{"compound": "bare monoclinic-phase HfO2 (-111) substrate", "system": "surface Hf atom (bonded to 6 O, and to O of the adsorbate; 0.8 Å below the adsorbate-free surface's top heavy atom) beside adsorbed atomic O, 0.76 nm⁻² coverage", "method": "PBEsol ΔSCF on r2SCAN+rVV10 geometries", "remark": "its lab check passed, but had no case like this; less sure for a transition metal in a compound", "core-level Hf 4f7/2 binding-energy shift (relative to the substrate's own line) [eV]": -0.08}